Calculated properties

formula & space group & system & theory & result \\
\hline
NbMnCo intermetallic & Cmcm, No. 63 & - & r2SCAN & enthalpy of formation -0.09 eV per atom \\
Li1 Mo1 Rh4 Sb4 V2 & P-42m, No. 111 & double counting: fixed, bands: pbesol, kelvin: 600 & PBEsol+DMFT at 600 K with a fixed double counting & magnetic-ion PDOS normalized to the total DOS at the poorer DMFT gap edge (0 when the gap is absent or determined by a wide band) 0.00 % \\